a free-standing (111) film of 5 cation layers cut from cubic P-43m HfO2 (with 2 H2O taken up on each face per 44 Å² cell) was studied in LDA on r2SCAN+rVV10 geometries (remark: not checked against measurements; the film left that phase as it relaxed, and what it became depends on the search; sensitive to the arrangement of H), where its absolute vacuum-level difference between the two surfaces equals 1.02 eV.
a freestanding ZrO2 membrane with (111) faces and 5 cation layers, derived from the monoclinic P21/c polymorph (with 1 HF taken up on each face per 49 Å² cell) was studied in r2SCAN+rVV10 (remark: not checked against measurements; sensitive to the arrangement of H), where its absolute vacuum-level difference between the two surfaces equals 0.00 eV and its ionisation energy minus that of the adsorbate-free film (taken from the bulk valence band edge, mean of both sides) equals 0.45 eV.